Calculated properties

LDA predicts that CTe₂ in Pnma has a CBM effective mass of 0.82 m_e.

rVV10 gives Au2ClF3 in C2 (+3.6% shear strain between [001] and [010]) a theoretical energy band gap of 0.00 eV.

HSE06+D3(BJ) predicts that SiS2 in Pa-3 (remark: doubtful: it includes the strain energy of another functional's geometry) has a total-energy difference E − E_C2/m of 275.3 meV/atom.

LDA gives YN₂ in Fm3̄m (remark: doubtful: the cell is unstable against strain in DFT) an elastic stiffness c11 of 0.57 GPa, an elastic stiffness c12 of 220.2 GPa and an elastic stiffness c44 of 60.52 GPa.

r²SCAN+D4 gives CN₆O in Pnma (+2.25% biaxial strain in the (001) plane) a theoretical energy band gap of 3.95 eV.

HSE06 predicts that CsRb₄CuSb₂ in R3̄m has a volume per atom of 41.5 A^3/atom.

r2SCAN predicts that TaNb2WCo8 in P3m1 has a bulk modulus K of 273 GPa.

r2SCAN gives CsGeTaS₅ in P1̄ (+1.2% biaxial strain in the (001) plane) a volume per atom of 27.9 A^3/atom.

PBEsol gives MgAuP in P6₃/mmc (at 12 GPa) a density of states N(E) averaged over approximately EF ± 0.2 eV of 0.141 states/eV per atom.

r2SCAN gives Nb₂Ir₂GaBi in I4̄2d (on the lattice of Nb2Co2GaBi) an elastic stiffness c33 of 425.9 GPa, an elastic stiffness c44 of 93.57 GPa, a Voigt-Reuss-Hill Poisson ratio ν_VRH of 0.378, a longitudinal sound velocity vl (polycrystalline) of 5.634 km/s, an isotropic aggregate VS of 2.492 km/s and a Debye characteristic temperature from elastic data of 326.1 K.

PBEsol gives MnGa₂Al₆ in P6̄2m (-1% uniaxial strain along [0001]) a volume per atom of 15.5 A^3/atom.

HSE06 gives Ti₂Cr₆C₄AsP₃ in Cm a theoretical energy band gap of 0.00 eV.

LDA gives YFeB in P4/nmm (at 8 GPa) a volume per atom of 13.3 A^3/atom.

PBEsol gives Ag₂HgSiS₂Te₂ in C2 a theoretical energy band gap of 0.30 eV.

PBEsol gives NiCuAl₂ in Cmme a bulk modulus K of 149 GPa.

SevenNet-0 (machine-learned potential) gives MgLa₃O in Pmmm (remark: without LO-TO splitting) a highest phonon wavenumber at q = 0 (without LO–TO splitting) of 260 1/cm.

r2SCAN gives CsInI₃ in R3̄ (+1.5% biaxial strain in the (0001) plane) a volume per atom of 46.7 A^3/atom.

r2SCAN gives LaCuZnGe2 in I-4m2 a ΔEf of -0.56 eV atom⁻¹.

PBEsol gives LiHg₂TlTe₄ in C2 a total energy with respect to the I4̄2m-ordered phase of 0.654 meV/atom.

PBEsol gives BaMgLa2O5 in Immm a theoretical Eg (direct) of 2.843 eV.

PET-OMat-S (machine-learned potential) gives Mo5Cu2 in C2/m (remark: without LO-TO splitting) a highest phonon wavenumber at q = 0 (without LO–TO splitting) of 236 1/cm.

r²SCAN+rVV10 predicts that Sc₂InSe in P6₃/mmc has a density of states N(E) averaged over approximately EF ± 0.2 eV of 0.558 states/eV per atom.

HISS gives TiNbRh₂Cu in Ama2 (on the lattice of TiNbCo2Cu) a density of states N(E) averaged over approximately EF ± 0.4 eV of 0.476 states/eV per atom.

M05 gives In₄Ta₂O₁₁ in P1̄ (on the lattice of Bi4Ta2O11) a theoretical energy band gap of 3.82 eV.